hexagonal La2O2S (P-3m1), no spin
functional: r2SCAN
crystal density: 5.72 g/cm³
cohesive energy of the solid: 6.76 eV/atom
observed: La2O2S (P-3m1): density = 5.77 g/cm³

RbNaLi2O2 (P4/nmm)
functional: r2SCAN
crystal density: 3.26 g/cm³
cohesive energy of the solid: 3.30 eV/atom

ZrIrBi intermetallic (F-43m, no. 216)
functional: r2SCAN+rVV10
crystal density: 12.35 g/cm³
cohesive energy of the solid: 6.15 eV/atom

K4AuTlSn3 intermetallic (P1, no. 1)
functional: r2SCAN
crystal density: 3.85 g/cm³
ΔE vs. competing phases: 68 meV atom⁻¹
cohesive energy of the solid: 2.37 eV/atom

colquiriite-type LiSrCrF6
functional: r2SCAN+U
crystal density: 3.60 g/cm³
ΔE vs. competing phases: -16 meV atom⁻¹

Y2Re2O7 (yttrium rhenium oxide) (Fd-3m, no. 227)
functional: r2SCAN
crystal density: 8.17 g/cm³
ΔE vs. competing phases: 60 meV atom⁻¹
cohesive energy of the solid: 6.56 eV/atom

Ba2Lu2O4Te (P2_1/c, no. 14)
functional: PBE
crystal density: 6.72 g/cm³
ΔE vs. competing phases: 45 meV atom⁻¹
cohesive energy of the solid: 5.90 eV/atom

RbCoI4 (rubidium cobalt iodide) (P-1, no. 2)
functional: r2SCAN+U+rVV10
crystal density: 4.33 g/cm³
ΔE vs. competing phases: 103 meV atom⁻¹

Bi5Cu4S10 (C2/m)
functional: r2SCAN
crystal density: 6.43 g/cm³
ΔE vs. competing phases: 7 meV atom⁻¹
cohesive energy of the solid: 3.34 eV/atom
density of states at the Fermi level: 0.38 per eV per atom
observed: density = 6.39 g/cm³ (single crystal, X-ray density, X-ray diffraction)

BeB2O4 (I-42d, no. 122)
functional: PBE
crystal density: 3.35 g/cm³
ΔE vs. competing phases: 113 meV atom⁻¹
cohesive energy of the solid: 6.46 eV/atom

Cs2FeSbSe4 (C2/m, no. 12)
functional: r2SCAN+rVV10
crystal density: 4.21 g/cm³
ΔE vs. competing phases: 66 meV atom⁻¹
cohesive energy of the solid: 3.36 eV/atom

Fe5Co2P (Cmcm)
functional: r2SCAN
crystal density: 7.64 g/cm³
ΔE vs. competing phases: 109 meV atom⁻¹
cohesive energy of the solid: 4.66 eV/atom
density of states at the Fermi level: 0.50 per eV per atom

Rb2SmScTe4 (R-3m)
functional: r2SCAN+rVV10
crystal density: 5.04 g/cm³

Ti7Ta2C6 (titanium tantalum carbide) (R-3, no. 148)
functional: r2SCAN
crystal density: 6.94 g/cm³
ΔE vs. competing phases: 63 meV atom⁻¹
cohesive energy of the solid: 7.12 eV/atom
density of states at the Fermi level: 0.69 per eV per atom

Nb2O5 (C2/m)
functional: r2SCAN+rVV10
crystal density: 4.83 g/cm³
cohesive energy of the solid: 6.86 eV/atom
observed: Nb2O5 (phase not stated): density = 4.47 g/cm³, cohesive energy = 6.79 eV per atom

TbH2Br (R-3m, no. 166)
functional: r2SCAN+rVV10
crystal density: 6.38 g/cm³
ΔE vs. competing phases: -18 meV atom⁻¹

Mg2C3 (Fdd2)
functional: r2SCAN+rVV10
crystal density: 2.31 g/cm³
ΔE vs. competing phases: 136 meV atom⁻¹
cohesive energy of the solid: 5.22 eV/atom
observed: Mg2C3 (hexagonal): density = 2.2 g/cm³

Ba3Al3C16 (barium aluminum carbide) (P6/mmm, no. 191)
functional: r2SCAN+rVV10
crystal density: 3.37 g/cm³
ΔE vs. competing phases: 89 meV atom⁻¹
cohesive energy of the solid: 6.51 eV/atom
density of states at the Fermi level: 0.26 per eV per atom

GeAs (P3m1, no. 156)
functional: r2SCAN+D4
crystal density: 5.33 g/cm³
ΔE vs. competing phases: 101 meV atom⁻¹
density of states at the Fermi level: 0.12 per eV per atom
observed: GeAs (tetragonal high-pressure phase (distorted NaCl), quenched, I4mm): density = 6.1 g/cm³ (X-ray density)

scheelite-type ThGeO4
functional: PBEsol
crystal density: 8.09 g/cm³
observed: density = 7.98 g/cm³ (scheelite (α), directly measured density)

Sm3AgSiS7 (P6_3, no. 173)
functional: r2SCAN
crystal density: 5.23 g/cm³
ΔE vs. competing phases: -20 meV atom⁻¹

BeB2 (P6/mmm)
functional: PBE
crystal density: 2.38 g/cm³
cohesive energy of the solid: 5.29 eV/atom
density of states at the Fermi level: 0.16 per eV per atom
observed: BeB2 (hexagonal, P6/mmm): density = 2.42 g/cm³ (theoretical density)

Li4V5O8(AsO4)3 (Pm)
functional: r2SCAN+U
crystal density: 3.54 g/cm³
ΔE vs. competing phases: 31 meV atom⁻¹

VO(OH) (Pna2_1, no. 33)
functional: r2SCAN+rVV10
crystal density: 4.30 g/cm³
ΔE vs. competing phases: 8 meV atom⁻¹
cohesive energy of the solid: 5.35 eV/atom
density of states at the Fermi level: 0.03 per eV per atom
observed: VO(OH) (montroseite, Pnma): density = 4 g/cm³

HgBr2 (mercury bromide) (Pnma, no. 62)
functional: r2SCAN+rVV10
crystal density: 6.29 g/cm³
ΔE vs. competing phases: 15 meV atom⁻¹
cohesive energy of the solid: 1.76 eV/atom
observed: HgBr2 (Cmc21): density = 6.05 g/cm³ (298 K), cohesive energy = 1.57 eV per atom (heats of formation)

ZrTeSe (P3m1)
functional: r2SCAN+rVV10
crystal density: 5.81 g/cm³
ΔE vs. competing phases: 3 meV atom⁻¹
cohesive energy of the solid: 5.04 eV/atom

MgTi2Tc intermetallic (Fm-3m, no. 225)
functional: r2SCAN
crystal density: 5.58 g/cm³
cohesive energy of the solid: 4.48 eV/atom
density of states at the Fermi level: 0.82 per eV per atom

Li2HgCdO2BrCl (Pmma)
functional: PBE
crystal density: 5.16 g/cm³
ΔE vs. competing phases: 34 meV atom⁻¹

CsSr2Cl5 (I-4m2)
functional: r2SCAN+rVV10
crystal density: 2.77 g/cm³
ΔE vs. competing phases: 205 meV atom⁻¹
cohesive energy of the solid: 4.00 eV/atom

Ca2Rh3As (R-3m)
functional: r2SCAN+rVV10
crystal density: 7.42 g/cm³
ΔE vs. competing phases: -15 meV atom⁻¹
cohesive energy of the solid: 4.89 eV/atom
density of states at the Fermi level: 0.48 per eV per atom

BaPdPb intermetallic (P6_3/mmc, no. 194)
functional: PBE
crystal density: 7.76 g/cm³
ΔE vs. competing phases: 75 meV atom⁻¹
cohesive energy of the solid: 3.35 eV/atom
density of states at the Fermi level: 1.31 per eV per atom

MnS (P4/nmm)
functional: PBE
crystal density: 3.10 g/cm³
ΔE vs. competing phases: -83 meV atom⁻¹
cohesive energy of the solid: 4.13 eV/atom
observed: MnS (Fm-3m): density = 4 g/cm³; MnS (NaCl type, Fm-3m): cohesive energy = 182.6 kcal/mol